Compound, Case, Functional, Remark, Length of the new Mg-N bond in the product [Å]
α-cristobalite SiO2(101) surface with 4.9 NH2/nm², "reaction N-H* + MgCp2 → N-Mg(C5H5)* + CpH (first ligand exchange), 1.63 nm² cell", r2SCAN+rVV10, "the surface is metastable, as it has a lower form", 1.98